Calculated properties

compound	space group	case	method	remark	result
a single Co adatom at a B step (with a triangular microfacet) of Cu(111)	-	-	transition-state theory on PBEsol with r²SCAN+rVV10's prefactor	the same calculation in r2SCAN+rVV10 missed its lab check on barriers; the prefactor is assumed, and may be tenfold off	rate per path of descending the step by exchange (25 °C) 5.4e+10 s⁻¹
elementary step CH3OH* → CH2OH* + H* over Ru(0001) in the presence of 1.3 adsorbed PhEt molecules per nm²	-	1.59 nm² cell, PhEt: ethylbenzene	optB88-vdW//rev-vdW-DF2	the same calculation in rev-vdW-DF2 missed its lab check on clean surfaces' barriers	activation barrier from the adsorbed reactant 0.85 eV; reverse activation barrier from the separately adsorbed products 1.00 eV
the gas-phase dissociative electron attachment e⁻ + RuCl(NH2) → RuCl⁻ + NH2	-	-	CCSD(T)//ωB97X-D3(BJ)	not checked against measurements	thermochemical threshold energy at 0 K 1.62 eV
gas-phase dissociation Ta(NEt)H3 → TaH3 + NEt	-	-	r²SCAN-D4//ωB97X-D3(BJ)	not checked against measurements	bond dissociation energy at 0 K 6.43 eV
reaction NiF(OH)(g) + e⁻ → Ni(OH)(g) + F⁻(g)	-	-	ωB97M-V//ωB97X-D3(BJ)	not checked against measurements	thermochemical threshold energy at 0 K 1.75 eV
amorphous indium-gallium oxide (2:1 In:Ga)	-	O atom (bonded to 3 In and 1 Ga; 2.78 Å from the defect) at an O vacancy holding one H (charge +1; as H on metal; the missing O was bonded to 1 In and 2 Ga; nearest metals Ga at 2.1 Å, Ga at 2.5 Å, In at 3.1 Å, Ga at 3.2 Å and Ga at 3.6 Å)	LAK on r²SCAN geometries	such values missed their lab check; a learned potential made the glass	quadrupole coupling C_Q of ¹⁷O 2.47 MHz
C54 titanium disilicide	Fddd, No. 70	antimony replacing titanium	r2SCAN	not checked against measurements	relaxation volume 12.7 Å³; slope of the formation energy with tensile biaxial strain in the (001) plane -116 meV/%; slope of the formation energy with tensile strain under uniaxial stress along [100] -14 meV/%
Si28B6P4O75 glass (a borophosphosilicate with Si, B and P in the atomic proportions 14:3:2)	-	reaction Si-O + H2O → Si-OH + H-O of one molecule with one Si-O bond, at one 1.61 Å bond picked as typical, with the attacked Si bonded to 4 O, and the leaving O to 2 Si at an angle of 144° to the bond	r²SCAN+rVV10	barely checked against measurements; the glass is a bond-switching model; other bonds change too; probably about 0.2 eV too low, to judge by coupled cluster on molecules; includes the molecule's move from another atom, where it may react more easily	activation barrier (from the molecule's lowest state beside the bond) 2.08 eV
Si(100)-2×1 with the dangling bond of every dimer atom saturated by one H	-	etch step (*Si)2(*SiH)SiCl + H2O(g) → (*Si)2SiCl(OH) + *SiH2 (H2O breaking the Si-Si dimer bond), 1.18 nm² cell	HSE06-D3(BJ)//r²SCAN+rVV10	not checked against measurements	adsorption energy before reaction (negative if bound) -0.21 eV; reaction energy (from the separated reactants to the product) -0.76 eV
iPrOH adsorbed on bare RuO2(110)	-	coverage 0.85 per nm², intact	rev-vdW-DF2	the same calculation in r2SCAN+rVV10 missed its lab check	adsorption energy (negative if bound) -1.74 eV
H_O in a-InGaO (In:Ga = 3:1)	-	charge -1, with H bonded to Ga at 1.65 Å, In at 1.93 Å, and 2.46 Å from the nearest O	r2SCAN	a learned potential made the glass; this method's wavenumbers just missed their lab check	highest harmonic wavenumber of H 1674 cm-1; Bader charge of H -0.43 e
surface reaction MoI4* + SiH3* ⟶ MoI3* + SiH3I* on the Si-terminated tetragonal MoSi2(112) slab	-	-	rev-vdW-DF2	this method puts whole depositions too far uphill	reaction energy (each species adsorbed separately) -0.69 eV
amorphous InGaZnO4 of low density (5.53 g/cm³)	-	O atom (bonded to 1 Ga and 2 Zn; to 2 Ga and 1 Zn without the defect; 1.65 Å from the defect) at an O vacancy (charge +2; the missing O was bonded to 1 In, 1 Ga and 1 Zn; nearest metals Ga at 1.8 Å, Zn at 1.8 Å, In at 2.2 Å, Zn at 2.8 Å and Zn at 3.3 Å)	LAK on r²SCAN geometries	such values missed their lab check; a learned potential made the glass	quadrupole coupling C_Q of ¹⁷O 5.38 MHz
the reaction H2* → 2 H* on Ru/Si-terminated CsCl-type RuSi(110)	-	-	harmonic transition-state theory on rev-vdW-DF2	this method missed its lab check on barriers	log10 of the forward rate constant in s⁻¹ (200 °C) 12.7; log10 of the forward rate constant in s⁻¹ (300 °C) 12.8; log10 of the forward rate constant in s⁻¹ (400 °C) 12.8; log10 of the backward rate constant in s⁻¹ (300 °C, per site at unit coverages) 11.2; log10 of the reaction probability per collision from the gas (300 °C) -0.1
amorphous In-Ga-Zn-O (In:Ga:Zn = 4:2:3)	-	Ga atom (bonded to 5 O at 1.87 to 1.99 Å), defect-free, quenched sample 6	r²SCAN with semicore states	such values missed their lab check; a learned potential made the glass	quadrupole coupling C_Q of ⁷¹Ga 15.8 MHz
gaseous GeF4(PH3)	-	name: tetrafluoro(phosphine)germanium	PBE0-D3(BJ)//ωB97X-D3(BJ)	not checked against measurements	vertical ionization energy 11.44 eV; adiabatic ionization energy (the cation is in loosely held pieces) 9.58 eV; adiabatic electron affinity (the anion is in loosely held pieces) 1.52 eV; anion vertical detachment energy (the anion is in loosely held pieces) 3.90 eV